Computed values

We ran DFT-PBE on SrMn4Ga12 (Im-3m, cubic) and found that its magnetic moment is 0.18 μB/atom.

We ran DFT-PBE on SmLaCrGa6 (F-43m, cubic) and found that its magnetic moment is 0.82 μB/atom.

When MnFe2Pt9 (P4/mmm, tetragonal) is calculated with DFT-PBEsol, the magnetic moment is 1.07 μB/atom.

When VSnS4 (P2/m) (+3% biaxial strain in the (100) plane) is calculated with PBE+D3(BJ), the magnetic moment is 0.14 μB/atom.

When Eu6Zn15Al8Si (Fm-3m, cubic) is calculated with PBE+U, the magnetic moment is 0.00 μB/atom.

When TaAgCo2 (P4/mmm, tetragonal) (at the lattice parameters of TaRuCo2) is calculated with DFT-PBE, the magnetic moment is 0.00 μB/atom.

When Pt3PdFe3 (R3, rhombohedral) is calculated with DFT-r2SCAN, the magnetic moment is 1.53 μB/atom.

When MnTaNbO6 (P42nm, tetragonal) is calculated with SCAN, the magnetic moment is 0.56 μB/atom.

When CrTiNbN3 (P3m1, trigonal) (+1% (11-20) biaxial strain) is calculated with DFT-PBEsol, the magnetic moment is 0.38 μB/atom.

When MoAg6 (Fm-3m, cubic) (-1.5% axial strain in the [111] direction) is calculated with WC, the magnetic moment is 0.57 μB/atom.

When Ba2CaOsO6 (Fm-3m, cubic) is calculated with WC, the magnetic moment is 0.18 μB/atom.

We ran PBE+D3(BJ) on W3VS7Se (P3m1, trigonal) (under biaxial strain of +2.4% in the (0001) plane, other dimensions fixed) and found that its magnetic moment is 0.06 μB/atom.